Task: estimate the PET-OMAD-S (machine-learned potential) result for Cd2ZnS2Se (Imm2).
Answer: mean phonon thermal conductivity κph at a temperature of 300 K 9.779 W/m-K and direction-averaged lattice contribution to the thermal conductivity at 300 K with every element isotopically pure 10.09 W/m-K

Task: estimate the PET-OMAD-S (machine-learned potential) result for Mg2SeTe (#166) (at 4 GPa).
Answer: mean phonon thermal conductivity κph at a temperature of 300 K 5.088 W/m-K, phonon thermal conductivity κph in the plane normal to c at 300 K 4.833 W/m-K, c-axis lattice thermal conductivity at 300 K 5.598 W/m-K and direction-averaged lattice contribution to the thermal conductivity at 300 K with every element isotopically pure 5.232 W/m-K

Q: What does PET-MAD-S 1.6 (machine-learned potential) give for monoclinic HfO2 (P21/c) (at 4 GPa)?
A: The mean phonon thermal conductivity κph at a temperature of 300 K is 13.93 W/m-K and the direction-averaged lattice contribution to the thermal conductivity at 300 K with every element isotopically pure is 13.99 W/m-K.
In the lab, HfO2 (monoclinic, P21/c) at ambient pressure shows a thermal conductivity of 1.14 W/(m K).

Q: What does PET-MAD-S 1.6+D3(BJ) (machine-learned potential) give for Sr6S5 (C2/m)?
A: The mean phonon thermal conductivity κph at a temperature of 300 K is 7.274 W/m-K and the direction-averaged lattice contribution to the thermal conductivity at 300 K with every element isotopically pure is 7.317 W/m-K.